Calculated properties

PW91 gives LaMnZn₂ in P4/mmm (in the ferromagnetic phase) a magnetization M of 0.80 μB per atom.
PBE+U predicts that alpha-iron(III) fluoride (biaxially strained by +3% in the (0001) plane) has a magnetization M of 0.00 μB per atom.
DFT-r2SCAN predicts that AgCoSnO₄ in Imma has a magnetization M of 0.00 μB per atom.
DFT-r2SCAN predicts that Cs₃ErBr₆ in Fm-3m has a magnetization M of 0.30 μB per atom.
optB88-vdW predicts that MnZnSe2 in P-3m1 has a magnetization M of 1.24 μB per atom.
DFT (LDA) predicts that CrMnB8 in C2/m (+1.5% biaxial strain in the (001) plane) has a magnetization M of 0.05 μB per atom.
vdW-DF-C09 gives RuCoNi in C2/m a magnetization M of 0.61 μB per atom.
DFT-PBE gives BaSrIrO4 in I4mm (remark: doubtful) a magnetization M of 0.03 μB per atom.
LDA+U gives PbMnI₄ in R-3m (biaxially strained by +0.5% in the (0001) plane) a magnetization M of 0.83 μB per atom.
MS2 gives CoAg₂Al₅ in P-3m1 (uniaxially strained by -0.8% along [0001]) a magnetization M of 0.13 μB per atom.
DFT-PBEsol gives VHI in P63/mmc a magnetization M of 1.00 μB per atom.
DFT (LDA) gives CdNiCl₄ in C2/m (uniaxially strained by +2.4% along [010]) a magnetization M of 0.33 μB per atom.